WMoS2Se2 (P3m1)
functional: DFT (LDA)
hole effective mass (harmonic mean over directions): 0.759 m0

Cl8 Hf1 Zr1 (P-1), superlattice, 2/2 stacking
functional: vdW-DF-cx
remark: doubtful
hole effective mass (harmonic mean over directions): 1.991 m0

CsSnBr2Cl (P4/mmm)
functional: DFT-r2SCAN
hole effective mass (harmonic mean over directions): 0.073 m0

As1 Ga3 In3 P5 (Cm), superlattice, 1/1 stacking
functional: DFT-PBEsol
hole effective mass (harmonic mean over directions): 0.134 m0

Ge4SSeTe2 (Pm)
functional: rev-vdW-DF2
hole effective mass (harmonic mean over directions): 0.204 m0

Pt1 S4 Sn1 (C2/m)
functional: DFT (LDA)
remark: doubtful
hole effective mass (harmonic mean over directions): 0.493 m0

wurtzite AlP (P6_3mc)
functional: DFT-r2SCAN
hole effective mass (harmonic mean over directions): 0.461 m0

Al3SbAs2 (P3m1)
functional: DFT-PBE
hole effective mass (harmonic mean over directions): 0.217 m0

CsRbAu2Te2 (P2/m), 2 + 2 superlattice
functional: DFT-PBEsol
remark: doubtful
hole effective mass (harmonic mean over directions): 0.606 m0

Al1 Ga1 P2 (P-4m2), superlattice, 4/4 stacking
functional: PBEsol+D3(BJ)
hole effective mass (harmonic mean over directions): 0.306 m0

Al2 As1 B2 N2 P1 (P3m1), superlattice, 3/3 stacking
functional: RPBE
hole effective mass (harmonic mean over directions): 0.329 m0

ScInB2O6 (R32), 2 + 2 superlattice
functional: DFT-PBEsol
remark: doubtful
hole effective mass (harmonic mean over directions): 1.652 m0